Computed values

According to optB88-vdW//rev-vdW-DF2, the dissociation step *CH3CH(C)NCHCNCCH → *CH3CH(C)NCHCNC + *CH on the (111) facet of Ni (remark: not checked against measurements) has a ΔEr (each adsorbed species calculated separately) of -0.17 eV.
At the rev-vdW-DF2//r2SCAN+rVV10 level, the reaction Mo(cht)(CO)3 → Mo(cht)(CO)2* + CO* (Mo(cht)(CO)3 = tricarbonyl(cycloheptatriene)molybdenum) at a full inhibitor layer of 3-hexyne (bound by hexyne → C6H9* + ½ H2; 3.4 per nm²), less one molecule per cell, on bare W(110) (1.48 nm² cell) (remark: not checked against measurements; a spectator ligand has slipped on or left its metal) shows a reaction energy to the adsorbed products, relative to the separated reactants of -2.27 eV.
According to r2SCAN+rVV10, the reaction HfCp(NMe2)3 → C11H22HfN3* + H* (by C-H scission; HfCp(NMe2)3 = (cyclopentadienyl)tris(dimethylamido)hafnium) at a full inhibitor layer of diethyl sulfide (bound by Et2S → C4H9S* + ½ H2; 2.7 per nm²), less one molecule per cell, on bare Cu(111) (1.48 nm² cell) (remark: not checked against measurements) has a reaction energy to the adsorbed products, relative to the separated reactants of -0.39 eV.
At the rev-vdW-DF2 level, Cp(ads) → cyclo[CCHCHCHCH](ads) + H(ads) on NiSi(111) (Ni/Si termination) (remark: not checked against measurements) shows a ΔEr (each adsorbed species calculated separately) of 0.35 eV.